Cleavage along a (100) plane doped with Rh at Mo sites in molybdenum (Im-3m) (rhodium sheet concentration 2.52/nm², equivalent to 1 in every 4 primitive planar cells, neutral supercell, split at an interlayer distance of 1.58 Å) was studied in r²SCAN+rVV10 on r²SCAN geometries (remark: the same calculation in r2SCAN missed its lab check; r2SCAN probably overstates the clean faces' magnetism), where its change in relaxed work of separation per Rh atom (bulk-to-surface segregation energy, negative if embrittling) equals -1.89 eV and its relative change in relaxed work of separation with respect to the pure crystal equals -10.2 %.